Simulation summary

crystal  space group  theory  plasma energy ħω_p [eV]  root mean square (RMS) electron velocity on the Fermi surface [×10⁵ m/s]  product of resistivity and mean free path [×10⁻¹⁶ Ω m²]  minimum plasma frequency [eV]  maximum Drude plasma frequency [eV]  ρλ product along the best axis [×10⁻¹⁶ Ω m²]
monoclinic Ag2SnSb (silver tin antimonide)  No. 12  r2SCAN meta-GGA  5.82  9.87  15.1  4.69  7.04  10.6